Simulation summary

1. CdHg3S2Te2 (R3m): Stillinger-Weber (force field) polycrystalline shear modulus in the Voigt-Reuss-Hill approximation 18.26 GPa, Young's modulus E in the Hill approximation 48.97 GPa, C11 75.45 GPa, C12 39.09 GPa, C13 37.32 GPa, C33 83.97 GPa
2. Mg2Si3GeO10 (P-1): r2SCAN hole effective mass (harmonic mean over directions) 2.995 m_e